First-principles data

magnesium mercury zinc selenide Mg₂HgZnSe₄ [#121], (110)-oriented surface, top layer Se, then 2 Mg, from the bulk band edges by r2SCAN+rVV10 -> CBM depth below vacuum 4.34 eV
orthorhombic barium digermanide (101), top layer 2 Ge, then Ba, from the bulk band edges by DFT-r2SCAN -> CBM depth below vacuum 3.16 eV
BaAgP3O9 [P212121], (011) surface, ending in BaO over O, from the bulk band edges by DFT-HSE06 -> CBM depth below vacuum 1.34 eV
barium rhodium silicide BaRh₂Si₉ [#15], (001)-oriented surface, top layer Si, then 2 Si, from the bulk band edges by DFT-r2SCAN -> CBM depth below vacuum 4.38 eV
cinnabar-type mercury(II) selenide (10-12) [#154], top layer Se, then Hg, from the bulk band edges by DFT-HSE06 -> CBM depth below vacuum 4.52 eV
barium samarium sulfide BaSm₂S₄ [#62], (100)-oriented surface, top layer Ba, then S, from the bulk band edges by DFT-HSE06 (remark: 4f levels left out) -> CBM depth below vacuum 2.30 eV
CaAlO(BO₃) [#37], (010)-oriented surface, top layer O, then Ca, from the bulk band edges by DFT-r2SCAN -> CBM depth below vacuum 1.15 eV
Ho(TeO₃)Cl (001) [#62], top layer Cl, then O, from the bulk band edges by DFT-HSE06 (remark: 4f levels left out) -> CBM depth below vacuum 2.42 eV
magnesium titanium nitride MgTiN₂ [#141], (100)-oriented surface, top layer MgTiN₂, then MgTiN₂, from the bulk band edges by DFT-r2SCAN -> CBM depth below vacuum 3.97 eV
Bi(HSeO3)(SeO3) [Cmc21], (100) surface, ending in 2 O over BiHSe2O2, from the bulk band edges by r2SCAN+rVV10 -> CBM depth below vacuum 2.21 eV
barium indium phosphide Ba₃InP₃ [#62], (100)-oriented surface, top layer P, then Ba, from the bulk band edges by r2SCAN+rVV10 -> CBM depth below vacuum 2.03 eV
yttrium triiodide (YI₃) [#148], (0001)-oriented surface, top layer 3 I, then 2 Y, from the bulk band edges by r2SCAN+rVV10 -> CBM depth below vacuum 3.57 eV
C₈H₁₀K₂N₂Zn (010) [#15], top layer 2 H, then half a plane of H and 2 C, from the bulk band edges by r2SCAN+rVV10 -> CBM depth below vacuum 0.60 eV
delafossite LuAgO₂ (01-15), top layer half a plane of Ag, then O, from the bulk band edges by DFT-r2SCAN -> CBM depth below vacuum 2.55 eV
Rb2PuO2Cl4 [C2/m], (110) surface, ending in Cl over Rb, from the bulk band edges by r2SCAN+rVV10 -> CBM depth below vacuum 5.09 eV
yttrium vanadate (YVO₄) [#63], (112)-oriented surface, top layer O, then O, from the bulk band edges by DFT-HSE06 -> CBM depth below vacuum 3.76 eV
MnSc₂TeO₈ (010) [#65], top layer 2 O, then MnSc₂TeO₄, from the bulk band edges by r2SCAN+U -> CBM depth below vacuum 6.54 eV
dimagnesium silicide (Mg₂Si) [#225], (110)-oriented surface, top layer half a plane of Mg₂Si, then Mg₂Si, from the bulk band edges by DFT-HSE06 -> CBM depth below vacuum 3.35 eV
fresnoite (Ba₂TiSi₂O₈), (100)-oriented surface, top layer O, then Ba, from the bulk band edges by DFT-r2SCAN -> CBM depth below vacuum 2.16 eV
Ca2LuRuO6 [P21/c], (010) surface, ending in O over O and Ca, from the bulk band edges by DFT-r2SCAN -> CBM depth below vacuum 4.62 eV
Ba₇Pd(BO₃)₆ (10-11) [#148], top layer Ba, then 2 O, from the bulk band edges by DFT-HSE06 -> CBM depth below vacuum 1.87 eV
bismuth ruthenium oxide BiRuO₄ [#15], (301)-oriented surface, top layer BiRuO₄, then BiRuO₄, from the bulk band edges by DFT-HSE06 -> CBM depth below vacuum 5.73 eV
cesium silver chloride Cs₂AgCl₃ [#62], (001)-oriented surface, top layer Cs, then Cl, from the bulk band edges by DFT-HSE06 -> CBM depth below vacuum 0.74 eV
copper cadmium gallium telluride CuCd₂GaTe₄ [#121], (101)-oriented surface, top layer half a plane of Cu, then Te, from the bulk band edges by DFT-HSE06 -> CBM depth below vacuum 4.00 eV